Crystal & System & Functional & Remark & Result \\
\hline
substrate-free Hf₀.₅Zr₀.₅O₂ film 3 cation layers thick, cut parallel to the (010) plane of the monoclinic P21/c crystal & Hf and Zr in alternate planes, bare & LDA on r²SCAN+rVV10 geometries & not checked against measurements; it may have no barrier to the lower form; only metastable & E_surf (mean of both faces) 2.29 J m-2; energy with respect to the bulk monoclinic (P21/c) phase 1268.3 meV per cation; abs. face-to-face vacuum-level offset 0.38 eV \\
free-standing (110) slab of polar orthorhombic (Pca21) ZrO₂ with 8 cation layers & polar axis c, with 2 × (O replaced by 2 F) on each face per 37 Å² cell & LDA on r²SCAN+rVV10 geometries & not checked against measurements & E_surf (mean of both faces, relative to the crystal and free HF and H2O at 0 K) -0.44 J m-2; E − E_ref (ref.: bulk monoclinic P21/c with isolated HF and H₂O at 0 K) -86.6 meV per cation; bulk energy difference ΔE, parent phase minus monoclinic (P21/c) phase 40.1 meV per cation; ΔE_rxn per O exchanged for 2 F (clean-slab reference, HF consumed, H₂O formed, negative if favored) -2.505 eV; abs. face-to-face vacuum-level offset 0.01 eV \\